Calculated properties

* 3C-SiC in F-43m, B on Si's site next to a vacancy of Si, 3C polytype, charge -1, spin 1, about Cs symmetry: DFT-HSE06 (remark: such values missed their lab check; the ground state is unsure; may be spin-contaminated; not corrected for spin contamination; values under 150 MHz may be the supercell's) zero-field splitting D (spin-spin part only) 4972 MHz, size of the zero-field splitting E (spin-spin part only) 44 MHz
* single Au atom adsorbed on Cu(110) at a biaxial strain of −1.5%: r2SCAN+rVV10 distance to the nearest Cu atom (at the easiest hop's saddle) 2.43 Å, height above the clean surface's outermost atom (at the easiest hop's saddle) 1.36 Å, Bader charge (at the easiest hop's saddle) -0.39 e, magnitude of its Hirshfeld spin moment (at the easiest hop's saddle) 0.00 μB
* hydroxylated (101) face of α-cristobalite SiO2 with 4.9 OH nm⁻² present as single silanols, band of the Si-O stretch of OH bonded to Hf and Si (one mode per cell) at the reacting site before the step O-Hf(OMe)3* + H2S → O-Hf(OMe)2(SH)* + MeOH (earlier: Hf(OMe)4 monomer binds at O-H and loses OMe as MeOH), computational cell 1.6 nm² in area: DFT-PBEsol mean length of the stretching bonds 1.673 Å
* baddeleyite-type hafnium dioxide, S_O-H_i pair, O site surrounded by 3 Hf atoms averaging 2.08 Å away, m_tot(q = +2) = 1 μB, m_tot(q = +1) = 0 μB: DFT-r2SCAN (remark: it has rearranged away from the named sites; one charge is never the lowest (negative U); such values missed their lab check) relaxation energy (charge +2, from the geometry of charge +1) 0.91 eV, Huang Rhys factor (charge +2, from the geometry of charge +1) 25, effective phonon energy (charge +2, along the +2/+1 configuration coordinate) 29 meV, relaxation energy (charge +1, from the geometry of charge +2) 1.25 eV, Huang Rhys factor (charge +1, from the geometry of charge +2) 32, effective phonon energy (charge +1, along the +2/+1 configuration coordinate) 33 meV
* Ga-O bond scission in Ga(OH)2(H2O)-OSi(OH)3 (Ga silicate cluster model) by aqueous HF in the presence of H3O⁺, via initial addition of the incoming ligand to the metal, 1 M etchant as a preformed complex, 3 added explicit waters: PBE0-D3(BJ)/SMD//B3LYP-D4 (remark: this method missed its lab check; the change with temperature is unreliable; the metal has fewer neighbors than in many solids, so may react far more easily than its film; the metal may hold too few waters; ωB97M-V's barriers on metals are below measured ones; forms with a further bridge, which can be much lower, were left out) log10 of the Eyring rate per bond in s⁻¹ (80 °C, 1 mol/L of preassociated etchant) 6.5
* pristine GaN(10-10), In atom (bonded to 3 C, and to N of the surface) of intact adsorbed InMe3, adsorbate coverage of 1.01 per nm²: HSE06 ΔSCF on r2SCAN+rVV10 geometries (remark: its lab check passed, but had no case like this; its calibration, in a metal, may not carry over; at best metastable, as a reacted form is lower) core-level In 3d5/2 binding energy (from the vacuum level of the adsorbate-free surface, calibrated to one measured line) 448.60 eV
* six-coordinated surface site of ScF3(100), reaction Sc* + 3 F* + Ga(NMe2)3(g) → Sc vacancy + ScF2(NMe2)(g) + GaF(NMe2)2(g) at a top Sc atom (originally bonded to 6 F), periodic surface cell, 1.62 nm² in area: r2SCAN+rVV10 (remark: this method missed its lab check on which materials etch; includes a rearrangement of the surface; the vacancy's form may be peculiar to r2SCAN+rVV10) overall reaction energy per atom removed 5.05 eV
* amorphous indium zinc oxide with an atomic In:Zn ratio of 2:1, O atom (bonded to 2 In and 2 Zn; 4.00 Å from the defect) at interstitial H (charge -1; as a hydroxyl; nearest metals In at 2.6 Å, In at 2.8 Å, In at 2.8 Å, In at 2.8 Å and In at 3.2 Å): HSE06 on r2SCAN geometries (remark: such values missed their lab check; a learned potential made the glass; it may ionize in a larger cell; metals trap two of the electrons, and in HSE06 such forms are almost never as stable as charge +1; includes a lasting rearrangement of the glass) quadrupole coupling C_Q of ¹⁷O 5.11 MHz
* amorphous gallium zinc oxide with an atomic Ga:Zn ratio of 1:1, O atom (neighbours Ga at 1.87 Å (which has 4 O), Ga at 1.88 Å (3 O), Ga at 1.91 Å (4 O); 3.26 Å from the defect) at an O vacancy holding one H (charge 0; as H on metal; the missing O was bonded to 1 Ga and 2 Zn; nearest metals Zn at 1.6 Å, Ga at 1.9 Å, Zn at 1.9 Å, Ga at 3.3 Å and Ga at 3.4 Å): HSE06 on r2SCAN geometries (remark: not checked against measurements; a learned potential made the glass; this form is never the stable one in HSE06) isotropic ¹⁷O hyperfine coupling -125 MHz, principal ¹⁷O hyperfine value (smallest in size) -112 MHz, principal ¹⁷O hyperfine value (middle in size) -114 MHz, principal ¹⁷O hyperfine value (largest in size) -150 MHz
* Ge(110), with one H on each top Ge atom, etch step (*Ge)(*GeH)2Ge(OH) + HF(g) → (*Ge)(*GeH)GeF(OH) + *GeH2 (HF breaking the Ge-Ge chain bond), 1.36 nm² cell: HSE06-D3(BJ)//r2SCAN+rVV10 (remark: r2SCAN+rVV10 missed its lab check on barriers) activation barrier (from the adsorbed state) 2.36 eV, transition-state energy (relative to the separated reactants) 1.83 eV, reverse barrier 1.20 eV
* HfO2/SiO2/Si0.75Ge0.25(001) (channel strained to Si), O atom (bonded to 2 Si at 1.62 to 1.64 Å with an angle of 131°; 4.7 Å from the defect's centre; 0.9 Å into the amorphous SiO2 from the Si0.75Ge0.25/SiO2 interface at the channel's upper face) at a Si vacancy with added 4 H (charge 0; 3.0 Å into the Si0.75Ge0.25 from the Si0.75Ge0.25/SiO2 interface at the channel's upper face) in a stack: HSE06 ΔSCF (remark: atoms' shifts narrowly missed their lab check; one small model of the interface; the alloy is an ordered stand-in) core-level O 1s binding-energy shift (relative to the mean line inside the amorphous SiO2 on the channel's upper face without the defect) -0.58 eV
* outward diffusion of O at the Si/Ti-terminated Ti5Si3(0001) surface, 2.1 O atoms/nm², from its most stable site 2.15 to 4.3 Å deep to that up to 2.15 Å deep: rev-vdW-DF2 + harmonic transition-state theory (remark: not checked against measurements) log10 of the rate constant in s⁻¹ (200 °C) -15.8, log10 of the rate constant in s⁻¹ (300 °C) -10.8, log10 of the rate constant in s⁻¹ (400 °C) -7.3